Computed values

| Formula | Symmetry | System | Method | Remark | Result |
|---|---|---|---|---|---|
| wurtzite AlN co-doped with Sr (4.17% of cation sites) and Ti (4.17% of cation sites) | - | stress-free, one quasi-random Al44Sr2Ti2N48 cell, lowest unconstrained path found for polarization reversal in 48 formula units | HSE06 on r2SCAN+rVV10 geometries | not checked against measurements | ferroelectric switching barrier 77.7 meV per formula unit |
| Si2CN4 | Aea2 | Rh-for-C substitution | DD-RSH-CAM | - | nearest-neighbour Rh–N distance, charge state -2 1.75 angstrom; displacement of Rh from the lattice site in charge state -2 1.24 angstrom; nearest-neighbour Rh–N distance, charge state -3 1.82 angstrom; displacement of Rh from the lattice site in charge state -3 1.30 angstrom; nearest-neighbour Rh–C distance, charge state -5 1.88 angstrom; displacement of Rh from the lattice site in charge state -5 1.92 angstrom |
| β-Si3N4(0001) (NH2: 6.0/nm², NH: 6.0/nm²) | - | reaction N-H* + N-Ga(NH2)2* → (N)2Ga(NH2)* + NH3 (condensation; following N-H* + GaMe3 → N-GaMe2* + CH4 and then N-GaMe2* + NH3 → N-GaMe(NH2)* + CH4 and then N-GaMe(NH2)* + NH3 → N-Ga(NH2)2* + CH4; the grafted Ga is bonded to one N and one NH2 of the surface), 1.50 nm² cell | r2SCAN+rVV10 | the saddle covers only part of the step | ΔZPE of the activation barrier -0.03 eV |
| α-cristobalite SiO2(101) slab bearing 4.9 single silanols (≡Si-OH) per square nanometer of surface | - | band of the antisymmetric Mo-Cl stretch of Cl bonded to Mo (one mode per cell) at the reacting site after the step O-MoCl4* + N2H4 → O-MoCl3(NHNH2)* + HCl (earlier: MoCl5 binds at O-H and loses Cl as HCl), 1.6 nm² cell | r2SCAN+rVV10 | the product may have lower forms | ⟨d⟩ of the stretching bonds 2.264 angstrom; bond-parallel Cartesian force constant k_∥ between the two bonded atoms 14.1 eV/Å²; contribution of the assigned motion to the band 74 % |
| the reaction CH3CH2I* → CH2CH2I* + H* on Mo(110) precovered with 3.6 PF3 per nm² | - | 1.12 nm² cell | r2SCAN+rVV10//rev-vdW-DF2 | the same calculation in rev-vdW-DF2 missed its lab check on clean surfaces' barriers; the saddle is mainly another motion than the bond's breaking; further bonds break past the saddle | forward barrier E_a,fwd, referenced to the adsorbed reactant 0.19 eV; reverse activation barrier from the separately adsorbed products 0.83 eV |
| the first transition state in the aqueous cleavage of the Al-As bond of AlCl2(H2O)-AsH2 (a cluster model of AlAs) by HCl | - | 3 further explicit waters, etchant at 1 mol/L, its parts already together, a path on which the metal first binds the new group; at this point: H transfer | B3LYP-D4/C-PCM | - | distance between the central Al and the leaving As 2.449 angstrom; magnitude of the imaginary vibrational frequency 1072 1/cm |
| Cu(CF3C(O)CC(CF3)O)(hfac) adsorbed on Al/Cu-terminated θ-CuAl2(101) | - | hfac: hexafluoroacetylacetonate | rev-vdW-DF2 | this method missed its lab check; the surface itself rearranges | formation energy referenced to solid Cu and gas-phase H2O, CH4, HF and H2 17.53 eV |
| reaction NiCp(NO)* → Ni(NO)* + (Cp)* on Al/Ni-terminated NiAl(110) precovered with 10.7 H per nm² | - | 0.94 nm² cell | RPBE//rev-vdW-DF2 | the barrier may be too high, as the path starts above the reactants' lowest state; the saddle has no imaginary mode on a rigid slab; the layer rearranges into a higher form than its reference, and a lower one may exist | saddle-point energy with respect to the gaseous reactant 3.23 eV |
| one Sc atom on a free-standing 1H-WSe2 sheet with an O impurity on one Se site of the upper surface | - | where it lands from above | r2SCAN+rVV10 | - | Bader charge of Sc 1.51 e; Hirshfeld spin population of Sc, N↑ − N↓ 0.41 μ_B; total spin magnetic moment 1 μ_B; r_min(Sc–O) 1.87 angstrom; r_min(Sc–Se) 2.67 angstrom; r_min(Sc–W) 2.75 angstrom |
| β-Ga2O3 | C2/m | complex formed by a Li-for-Ga substitution and a Ti-for-Ga substitution, charge +2, spin 3/2, on the Ga site with 4 O at a mean 1.84 Å and the Ga site with 6 O at a mean 2.00 Å, about Cs symmetry, nucleus: Ti with 6 O at 1.88 to 2.13 Å, part of the defect, 3.65 Å from the atom with the most spin | PBEsol on HSE06 geometries | transition-metal guests' couplings missed their lab check; the ground state is unsure | ⁴⁷Ti isotropic hyperfine coupling constant 0.07 MHz; axial component of the ⁴⁷Ti hyperfine tensor, (A∥ − a_iso)/2 -0.04 MHz |
| one F atom on free-standing graphene with a divacancy rebuilt as three pentagons and three heptagons | - | at the transition state for passing through | r2SCAN+rVV10 | bonds of the sheet break open | perpendicular distance to the sheet mid-plane 0.00 angstrom; Bader charge on F -0.64 e; magnetic moment in the PAW sphere of F 0.00 μ_B; minimum interatomic distance d_min between guest fluorine and the sheet's carbon 1.37 angstrom; largest atomic shift in the 2D host lattice 0.57 angstrom; E_def(sheet) 4.15 eV |
| 4H-SiC | - | complex formed by a B-for-Si substitution and a Cl-for-C substitution, 4H polytype, charge 0, on the C site with 4 Si at 1.88 to 1.90 Å and the Si site with 4 C at 1.88 to 1.89 Å | r²SCAN | such values missed their lab check | carbon 1s initial-state chemical shift in binding energy, referenced to the perfect lattice and averaged over the 2 atoms in the lower-valued of 2 distinct sets lying 2.1 Å from the centre of the defect 0.17 eV; C 1s BE(defective) − BE(pristine), initial state only, single atom, higher-valued of 2 kinds of site at 2.1 Å from the defect centre 0.22 eV; initial-state C 1s BE shift vs. the perfect crystal (avg. of 2 atoms, 3.3 Å from defect center) 0.39 eV; initial-state C 1s core-level binding-energy shift relative to the perfect crystal (single atom 3.9 Å from the defect center, lower value of the 2 inequivalent sites at that distance) 0.35 eV; C 1s BE(defective) − BE(pristine), initial state only, single atom, higher-valued of 2 kinds of site at 3.9 Å from the defect centre 0.43 eV; initial-state C 1s BE shift vs. pristine bulk (one atom, 4.1 Å from defect center) 0.39 eV |